First-principles data

Within HSE06 hybrid DFT, hexagonal TiN (P$\bar{6}$m2, hexagonal) (remark: doubtful: it includes the strain energy of another functional's geometry) is found to have an energy relative to the rocksalt structure of 307.9 meV/atom.
Within GGA-PBEsol, hexagonal SrO (P6$_{3}$/mmc, hexagonal) is found to have an energy relative to the rocksalt structure of 73.88 meV/atom.